Computed values

| Compound | Space group | Functional | Result |
|---|---|---|---|
| cubic Ba2LaAsO6 | Fm-3m, No. 225 | r²SCAN | modulus of elasticity in shear 65.1 GPa; E-modulus 169 GPa; Poisson's coefficient ν 0.30; D_calc 6.52 g/cm^3; bulk modulus 140 GPa; universal elastic anisotropy (AU) 0.37 |
| triclinic Rb(O2)F2 | P-1, No. 2 | r2SCAN+rVV10 | average net Bader charge per Rb atom 0.90 e; average net Bader charge per O atom 0.19 e; average net Bader charge per F atom -0.64 e |
| monoclinic SrCuRuO5 | C2/c, No. 15 | r²SCAN | formation energy per atom -1.48 eV atom⁻¹ |
| Sr2FePtO6 | P21/c | r2SCAN+U | D(EF) 0.32 per eV per atom |
| monoclinic KMg2MoF8 | C2/m, No. 12 | HSE06 | computed minimum vertical gap between the valence and conduction bands 4.66 eV |
| BaAgAs | P-6m2 | r2SCAN+rVV10 | L* value 75; color coordinate a* -9; CIELAB b* 12; C* value in CIELAB color space 15 |
| tetragonal TaNb2As | I-4, No. 82 | r²SCAN | total DOS at the Fermi energy calculated with SOC 0.54 per eV per atom |
| SrGaAlS4 | P4/nbm | r2SCAN shifted to the HSE06 gap | direct absorption onset at α = 1 μm⁻¹ 4.30 eV; computed absorption onset energy minus bandgap 0.55 eV; direct absorption onset at α = 10 μm⁻¹ 4.67 eV; direct optical absorption coefficient α at λ = 589 nm 0.00 per μm; photovoltaic efficiency limit of a 0.5 μm film from direct optical transitions 0.0 % |